w-BeO with a 180° domain wall on (31-40), IDB* with kinks 3.5 u.c. apart, migration step = shift of the existing kinks by r2SCAN (remark: not checked against measurements) → DW energy 237.2 mJ/m², DW migration barrier (whole wall, one step) 142.1 mJ/m², polarization change from one side of the DW to the other 247.8 μC/cm²
w-Zn0.750Mg0.250O with a 180° domain wall on (11-20), {11-20} inversion domain boundary, 240 sites, one random draw of the alloy disorder by HSE06 on r2SCAN+rVV10 geometries (remark: not checked against measurements) → DW energy 156 mJ/m², average barrier to domain-wall displacement by one step with the wall constrained to stay planar 119 mJ/m²
w-Zn0.917Mg0.083O with a 180° domain wall on (10-10), IDB* zigzag inversion boundary, a single random decoration of 216 lattice sites by LDA on r2SCAN+rVV10 geometries (remark: not checked against measurements) → DW energy 187 mJ/m², average barrier to domain-wall displacement by one step with the wall constrained to stay planar 257 mJ/m²
w-GaN with a 180° domain wall on (31-40), stepped IDB* (a kink each 3½ cells), propagating through movement of those kinks, under -3% c-plane biaxial strain by r2SCAN (remark: not checked against measurements) → DW energy 424.6 mJ/m², DW migration barrier (whole wall, one step) 196.2 mJ/m², polarization change from one side of the DW to the other 292.7 μC/cm²
(010)-oriented 180° domain boundary in polar orthorhombic HfO2, space group Pca2_1, with the tetragonal pattern reversed and the polar layers in register, which is locally Pbca, strained across the polar axis by 0% along a and -1.5% along b by PBEsol (remark: not checked against measurements) → DW energy -48.6 mJ/m², barrier per unit wall area for the whole wall to advance one step, oxygen through the cation plane 210.7 mJ/m², wall polarization change ΔP, with oxygen crossing the cation layer 134.6 μC/cm²
w-Al0.833Mg0.083Hf0.083N with a 180° domain wall on (10-10), IDB* zigzag inversion boundary, a single random decoration of 216 lattice sites by r2SCAN+rVV10 (remark: not checked against measurements) → DW energy 214 mJ/m²
w-CuBr with a 180° domain wall on (10-10), zigzag IDB* by PBEsol (remark: not checked against measurements; a lower form on the path isn't counted) → DW energy -56.3 mJ/m², DW migration barrier (whole wall, one step) 90.8 mJ/m²
(010)-oriented 180° domain boundary in polar orthorhombic Hf0.5Zr0.5O2, space group Pca2_1, with the tetragonal pattern reversed and the polar layers in register, which is locally Pbca, cations ordered in planes that alternate along c, at -2% biaxial strain across the polar axis by r2SCAN+rVV10 (remark: not checked against measurements) → DW energy -69.7 mJ/m², barrier per unit wall area for the whole wall to advance one step, oxygen through the cation plane 183.7 mJ/m², wall polarization change ΔP, with oxygen crossing the cation layer 131.5 μC/cm², dilatation normal to the domain wall -4 pm
w-CdS with a 180° domain wall on (31-40), stepped IDB* (a kink each 3½ cells), propagating through movement of those kinks, under +3% c-plane biaxial strain by r2SCAN (remark: not checked against measurements) → DW energy 88.1 mJ/m², DW migration barrier (whole wall, one step) 32.5 mJ/m², polarization change from one side of the DW to the other 93.6 μC/cm²
w-Al0.333Sc0.333Ga0.333N with a 180° domain wall on (11-20), {11-20} inversion domain boundary, 240 sites, one random draw of the alloy disorder by HSE06 on r2SCAN+rVV10 geometries (remark: not checked against measurements) → DW energy 202 mJ/m², average barrier to domain-wall displacement by one step with the wall constrained to stay planar 198 mJ/m²
w-Al0.917B0.083N with a 180° domain wall on (21-30), IDB* with kinks 2.5 u.c. apart, migration step = shift of the existing kinks, one random sample, N = 216 sites by r2SCAN on r2SCAN+rVV10 geometries (remark: not checked against measurements) → DW energy 252 mJ/m²
the 180° domain wall on (010) in polar orthorhombic (Pca21) ZrO2, with the tetragonal pattern kept and the polar layers in register, at -2% biaxial strain across the polar axis by PBEsol (remark: not checked against measurements; the cell's two walls differ) → DW energy 295.8 mJ/m², coherent domain-wall motion barrier per step, with O kept in its cation tetrahedron 30.5 mJ/m²
the 180° domain wall on (21-30) in wurtzite AlP, an IDB* with a kink every 2½ cells, whose step moves those kinks, at -3% biaxial strain across the polar axis by HSE06 on r2SCAN+rVV10 geometries (remark: not checked against measurements) → DW energy 279.8 mJ/m², DW migration barrier (whole wall, one step) 195.1 mJ/m²
w-BN with a 180° domain wall on (10-10), zigzag IDB*, +2% biaxial strain in the c-plane by PBEsol (remark: not checked against measurements) → DW energy 751 mJ/m², DW migration barrier (whole wall, one step) 1532.6 mJ/m², polarization change from one side of the DW to the other 413.5 μC/cm²
w-Al0.833Gd0.167N with a 180° domain wall on (11-20), {11-20} inversion domain boundary, 240 sites, one random draw of the alloy disorder by r2SCAN+rVV10 (remark: not checked against measurements) → DW energy 253 mJ/m²
180° domain wall on the (110) plane in tetragonal BaTiO3, ε_11 = ε_22 = -0.5%, P ∥ x_3 by LDA on r2SCAN+rVV10 geometries (remark: not checked against measurements; the cell's two walls may interact) → DW energy 11.1 mJ/m²
the 180° domain wall on (10-10) in wurtzite Al0.870Sc0.130N, the zigzag inversion boundary IDB*, one random arrangement of 216 sites by HSE06 on r2SCAN+rVV10 geometries (remark: not checked against measurements) → DW energy 199 mJ/m², average barrier to domain-wall displacement by one step with the wall constrained to stay planar 498 mJ/m²
the 180° domain wall on (11-20) in wurtzite ZnO, the armchair inversion boundary, at +2% biaxial strain across the polar axis by HSE06 on r2SCAN+rVV10 geometries (remark: not checked against measurements) → DW energy 147.4 mJ/m², DW migration barrier (whole wall, one step) 101.1 mJ/m²
w-Al0.954La0.046N with a 180° domain wall on (10-10), IDB* zigzag inversion boundary, a single random decoration of 216 lattice sites by r2SCAN+rVV10 (remark: not checked against measurements) → DW energy 224 mJ/m², average barrier to domain-wall displacement by one step with the wall constrained to stay planar 524 mJ/m²
w-Al0.083In0.917N with a 180° domain wall on (10-10), IDB* zigzag inversion boundary, a single random decoration of 216 lattice sites by LDA on r2SCAN+rVV10 geometries (remark: not checked against measurements) → DW energy 225 mJ/m², average barrier to domain-wall displacement by one step with the wall constrained to stay planar 409 mJ/m²
w-Zn0.917Be0.083O with a 180° domain wall on (10-10), IDB* zigzag inversion boundary, a single random decoration of 216 lattice sites by r2SCAN+rVV10 (remark: not checked against measurements) → DW energy 190 mJ/m², average barrier to domain-wall displacement by one step with the wall constrained to stay planar 253 mJ/m²
w-CuI with a 180° domain wall on (31-40), stepped IDB* (a kink each 3½ cells), propagating through movement of those kinks, under -3% c-plane biaxial strain by r2SCAN+rVV10 (remark: not checked against measurements; a lower form on the path isn't counted) → DW energy -19.2 mJ/m², DW migration barrier (whole wall, one step) 48.7 mJ/m², activationless field for motion of the whole domain wall at 0 K 48 MV/cm
w-ZnS with a 180° domain wall on (21-30), stepped IDB* (a kink each 2½ cells), propagating through movement of those kinks, under -4% c-plane biaxial strain by r2SCAN+rVV10 (remark: not checked against measurements) → DW energy 263.9 mJ/m², DW migration barrier (whole wall, one step) 121.0 mJ/m², activationless field for motion of the whole domain wall at 0 K 28 MV/cm, polarization change from one side of the DW to the other 144.7 μC/cm²
w-Al0.833Lu0.167N with a 180° domain wall on (10-10), IDB* zigzag inversion boundary, a single random decoration of 216 lattice sites by HSE06 on r2SCAN+rVV10 geometries (remark: not checked against measurements) → DW energy 195 mJ/m², average barrier to domain-wall displacement by one step with the wall constrained to stay planar 489 mJ/m²